HSEsol predicts that an ultrathin sheet of Cd1 Cl6 Ge1 has an IP of 8.7 eV. DFT-LDA gives an ultrathin sheet of monoclinic ordered W0.5Mo0.5O3 (Pm, monoclinic) (2L) (remark: doubtful) an E_vac − E_CBM of 7.2 eV. DFT-LDA predicts that corundum-type indium oxide (R-3c, rhombohedral) has a mean high-frequency relative permittivity of 4.911 and an orientationally averaged refractive index in the long-wavelength limit of 2.216. Experiment gives In2O3 (Ia-3) a refractive index of 2.05 (298 K, at photon energy near the band gap). Experiment gives In2O3 (bixbyite, Ia-3) an electronic permittivity of 4.6. DFT (PBEsol) predicts that tetragonal As2 In3 P1 (I-4m2, tetragonal) has a cell volume per atom of 27 Å³ per atom. rev-vdW-DF2 predicts that WMoSe2Te2 (P-6m2) has a compression modulus of 46 GPa. DFT (r2SCAN) predicts that the (100) surface of Si5C (I-4m2) (3.6 Å film, hydrogen-capped) has an E_vac − E_CBM of 3.3 eV. hybrid DFT (HSE06) predicts that rhombohedral ordered LiCl0.5I0.5(11-20) surface (R-3m, rhombohedral) (8.0 Å thin film) has a calculated minimum direct band gap of 4.894 eV. LAK gives a sheet of AlInGa4Se6 (remark: doubtful: it includes the strain energy of another functional's geometry) an E_f of -0.7 eV/atom. Buckingham (force field) gives brookite titanium dioxide(010) surface (4.6 Å thin film) a surface energy γ of 2.1 J/m^2. Measurements on TiO2 (brookite, Pbca) find a mean surface energy of 1 J/m² (calorimetry). DFT (PBEsol) gives the (11-20) surface of greenockite (cadmium sulfide) (8.3 Å thin film) a calculated minimum direct band gap of 1.871 eV. Measurements on bulk CdS (P63mc) find a band gap of 2.4 eV (295 K). rigid-ion Morse (force field) predicts that orthorhombic Ba1 O6 Sn1 Sr1 Ti1 (Pmmm, orthorhombic) has a GH of 90.88 GPa, an aggregate Young's modulus Y (VRH) of 229.2 GPa and a maximum zone-centre vibrational frequency of the computational cell of 751.4 cm-1. HSEsol predicts that an ultrathin sheet of Ga2 I2 P2 Zn1 (remark: doubtful: the step to a band edge, which was taken from another method's bands, may not hold here) has an IP of 6.2 eV. SevenNet-0 (machine-learned potential) gives orthorhombic Hf1 N8 Ti6 Zr1 (Amm2, orthorhombic) a GH of 124.1 GPa, an aggregate Young's modulus Y (VRH) of 323.3 GPa, a maximum zone-centre vibrational frequency of the computational cell of 605.7 cm-1, an excess enthalpy over a mechanical mixture of Cmmm ZrTi3N4 and Cmmm HfTi3N4 of -0.648 meV atom⁻¹, a VRH Poisson's ratio of 0.303 and a speed of sound (longitudinal, polycrystalline) of 8.061 km/s. PBE+D4 gives rhombohedral bismuth(10-11) surface (R-3m, rhombohedral) (15.1 Å thin film) (remark: doubtful) an electronic density of states near the Fermi level (within about 0.2 eV) of 0.162 states/eV per atom. DFT-LDA gives a neutral vacant S site (Va(S)) (site 7 of 8) in trigonal Mo1 Re1 S8 Sn2 (P3m1, trigonal) (36-atom supercell, referenced to the pure elements) (remark: doubtful: it includes the strain energy of another functional's geometry) an E_form of 1.2 eV. rSCAN predicts that rock salt zinc oxide(001) surface (6.4 Å thin film) has an E_vac − E_CBM of 4.0 eV. In the lab, ZnO (P63mc) shows an electron affinity of 4.2 eV. rSCAN predicts that rhombohedral Al2 N1 P1(11-20) surface (R3m, rhombohedral) (5.2 Å thin film) has a calculated minimum direct band gap of 1.110 eV. DFT (PBEsol) gives trigonal Au1 Cu1 Sn2 (P-3m1, trigonal) an electronic density of states near the Fermi level (within about 0.2 eV) of 0.340 states/eV per atom and a mean Fermi velocity ⟨vF⟩ of 11.04 10⁵ m/s. DFT (PBE) predicts that hexagonal Au1 Ge1 Lu1(11-20) surface (P63mc, hexagonal) (6.7 Å thin film) has a calculated band gap of 0.0 eV. DFT (PBE) predicts that a neutral Li interstitial (Li(i)) in orthorhombic Cl5 I1 Na6 (Cmmm, orthorhombic) (24-atom supercell, referenced to the pure elements) (remark: doubtful: it includes the strain energy of another functional's geometry) has an E_form of 2.0 eV. PET-MAD-S 1.6 (machine-learned potential) predicts that tetragonal Cu4 Hf2 Si8 Ti1 Zr1 (I4mm, tetragonal) has a compression modulus of 128 GPa. PBE+D3(BJ) predicts that a sheet of BiSbSeTe2 (R3m) (3 layers) (remark: doubtful) has an E_vac − E_CBM of 4.4 eV. PBE+D3(BJ) predicts that a neutral W vacancy in NbWSe4 (P-6m2) (24-atom cell, from the pure elements) has an E_form of 4.7 eV. DFT (PBE) gives a neutral vacant Os site (Va(Os)) in tetragonal Cs1 O6 Os2 (I41/amd, tetragonal) (36 atoms per supercell) (remark: doubtful: the average over energy may be far from the value at the Fermi level itself, and can even change the other way) an electronic density of states near the Fermi level (within about 0.4 eV) of 0.482 states/eV per atom.